First-principles data

Calculations on gaseous MgCp(NCO) (name: (cyclopentadienyl)(isocyanato)magnesium) with G0W0@ωB97X-D3(BJ)//ωB97X-D3(BJ) (remark: not checked against measurements) yield a binding energy of occupied level 8 counted down from the HOMO, degenerate levels counted once of 16.7 eV, a binding energy of occupied level 9 counted down from the HOMO, degenerate levels counted once of 18.0 eV, a binding energy of occupied level 10 counted down from the HOMO, degenerate levels counted once of 18.5 eV, a binding energy of occupied level 11 counted down from the HOMO, degenerate levels counted once of 23.0 eV, a binding energy of occupied level 12 counted down from the HOMO, degenerate levels counted once of 27.5 eV and a binding energy of occupied level 13 counted down from the HOMO, degenerate levels counted once of 27.5 eV.

With G0W0@ωB97X-D3(BJ)//ωB97X-D3(BJ), we obtain for gaseous Ga(NMe2) (name: (dimethylamido)gallium) (remark: not checked against measurements) a binding energy of occupied level 8 counted down from the HOMO, degenerate levels counted once of 16.0 eV, a binding energy of occupied level 9 counted down from the HOMO, degenerate levels counted once of 19.9 eV, a binding energy of occupied level 10 counted down from the HOMO, degenerate levels counted once of 22.8 eV, a binding energy of occupied level 11 counted down from the HOMO, degenerate levels counted once of 25.6 eV and a binding energy of occupied level 12 counted down from the HOMO, degenerate levels counted once of 27.3 eV.

Calculations on gaseous TeI2 (name: tellurium diiodide) with G0W0@ωB97X-D3(BJ)//ωB97X-D3(BJ) (remark: not checked against measurements) yield a binding energy of occupied level 8 counted down from the HOMO, degenerate levels counted once of 21.4 eV and a binding energy of occupied level 9 counted down from the HOMO, degenerate levels counted once of 22.6 eV.

With G0W0@ωB97X-D3(BJ)//ωB97X-D3(BJ), we obtain for gaseous Zn(OAc)2 (name: bis(acetato)zinc) (remark: not checked against measurements) a binding energy of occupied level 8 counted down from the HOMO, degenerate levels counted once of 15.9 eV, a binding energy of occupied level 9 counted down from the HOMO, degenerate levels counted once of 16.4 eV, a binding energy of occupied level 10 counted down from the HOMO, degenerate levels counted once of 16.4 eV, a binding energy of occupied level 11 counted down from the HOMO, degenerate levels counted once of 17.3 eV, a binding energy of occupied level 12 counted down from the HOMO, degenerate levels counted once of 17.5 eV and a binding energy of occupied level 13 counted down from the HOMO, degenerate levels counted once of 17.9 eV.

With G0W0@ωB97X-D3(BJ)//ωB97X-D3(BJ), we obtain for gaseous AlCl3(NCMe) (name: (acetonitrile)trichloroaluminium) (remark: not checked against measurements) a binding energy of occupied level 8 counted down from the HOMO, degenerate levels counted once of 18.0 eV, a binding energy of occupied level 9 counted down from the HOMO, degenerate levels counted once of 19.6 eV, a binding energy of occupied level 10 counted down from the HOMO, degenerate levels counted once of 24.2 eV, a binding energy of occupied level 11 counted down from the HOMO, degenerate levels counted once of 26.9 eV and a binding energy of occupied level 12 counted down from the HOMO, degenerate levels counted once of 31.3 eV.

Calculations on gaseous [InF3]2 (name: indium trifluoride dimer) with G0W0@ωB97X-D3(BJ)//ωB97X-D3(BJ) (remark: not checked against measurements) yield a binding energy of occupied level 8 counted down from the HOMO, degenerate levels counted once of 16.9 eV, a binding energy of occupied level 9 counted down from the HOMO, degenerate levels counted once of 18.1 eV, a binding energy of occupied level 10 counted down from the HOMO, degenerate levels counted once of 18.5 eV, a binding energy of occupied level 11 counted down from the HOMO, degenerate levels counted once of 27.0 eV, a binding energy of occupied level 12 counted down from the HOMO, degenerate levels counted once of 27.4 eV and a binding energy of occupied level 13 counted down from the HOMO, degenerate levels counted once of 35.9 eV.

Calculations on gaseous AlMe(NMe3) (name: methyl(trimethylamine)aluminium) with G0W0@ωB97X-D3(BJ)//ωB97X-D3(BJ) (remark: not checked against measurements) yield a binding energy of occupied level 8 counted down from the HOMO, degenerate levels counted once of 16.8 eV, a binding energy of occupied level 9 counted down from the HOMO, degenerate levels counted once of 17.3 eV, a binding energy of occupied level 10 counted down from the HOMO, degenerate levels counted once of 20.7 eV, a binding energy of occupied level 11 counted down from the HOMO, degenerate levels counted once of 21.0 eV, a binding energy of occupied level 12 counted down from the HOMO, degenerate levels counted once of 23.8 eV and a binding energy of occupied level 13 counted down from the HOMO, degenerate levels counted once of 29.6 eV.

With G0W0@ωB97X-D3(BJ)//ωB97X-D3(BJ), we obtain for gaseous InCl(OH)2 (name: chlorodihydroxoindium) (remark: not checked against measurements) a binding energy of occupied level 8 counted down from the HOMO, degenerate levels counted once of 17.1 eV, a binding energy of occupied level 9 counted down from the HOMO, degenerate levels counted once of 24.4 eV, a binding energy of occupied level 10 counted down from the HOMO, degenerate levels counted once of 25.8 eV, a binding energy of occupied level 11 counted down from the HOMO, degenerate levels counted once of 26.1 eV and a binding energy of occupied level 12 counted down from the HOMO, degenerate levels counted once of 30.7 eV.